First-principles data

Experimentally, unstrained GeP2Zn (I-42d) has a refractive index of 3.14 (at 2300 nm). Experimentally, unstrained GeP2Zn (chalcopyrite, I-42d) has an electronic permittivity of 10.07. Calculations on chalcopyrite GeP2Zn [I-42d, #122] (+1.12% [100]/[001] shear strain) with r²SCAN yield a lowest ω_opt(Γ) (< 0 if imaginary) of 101.5 cm-1, a mean clamped-ion dielectric constant of 10.56 and a mean long-wavelength refractive index of 3.249.